DFT results

1. TiN(100) with each replaced N exchanged for 2 O, 8.4 per nm², starting from the bare surface, recoil ejection of TiO from the surface, kick away from the surface along its normal, on TiO as a whole incl. bridging ligands, 1 Ti-N, 3 Ti-O and 2 O-Ti anchoring bonds, Ti 2.55 Å below the topmost atom, 0.71 nm² cell, 0 K: r2SCAN molecular dynamics (remark: not checked against measurements) estimated outward translational kinetic energy of emitted TiO far from the surface, given a recoil of 13.12 eV 1.27 eV, estimated outward translational kinetic energy of emitted TiO far from the surface, given a recoil of 14.3 eV 2.45 eV, estimated outward translational kinetic energy of emitted TiO far from the surface, given a recoil of 16.98 eV 5.22 eV